Calculated properties

Compound; Symmetry; Case; Theory; Remark; Density of states within about 0.2 eV of the Fermi level [states/eV per atom]
PtCu2; No. 164; (11-20) facet, slab thickness = 6.7 Å; DFT (LDA); -; 0.643
ScIn3C3; No. 187; -; DFT-r2SCAN; -; 0.648
MoGeSi; Cmcm; (001) surface, 11.6 Å film; WC; -; 0.571
MoP2; No. 36; (010) facet, slab thickness = 5.6 Å; DFT-PBEsol; -; 0.607
TaCo2Al; No. 123; (110) facet, slab thickness = 3.9 Å; DFT-PBEsol; -; 1.015
C49 TiSi2; -; (001) facet, slab thickness = 5.3 Å; DFT-PBE; -; 0.446
ordered W0.8Mo0.2; No. 69; (010) facet, slab thickness = 4.5 Å; DFT-r2SCAN; doubtful; 0.964
ZrSnS2Se2; No. 6; nanosheet, 2-layer slab; DFT (LDA); -; 0.191
MgIn3; I4/mmm; (100) surface, 9.2 Å film; DFT-PBE; -; 0.499
ZrTiC2; R-3m; -; DFT-r2SCAN; -; 0.132
B2 LuAu; -; (110) facet, slab thickness = 12.3 Å; LDA (VWN); doubtful; 0.589
PtBi2; I4/mmm; (100) surface, 6.8 Å film; DFT-PBE; -; 0.632